Calculated properties

At the HSE06 level, Hf₆InGaN (space group F4̄3m) shows a density of states within about 0.2 eV of the Fermi energy of 0.603 states/eV per atom.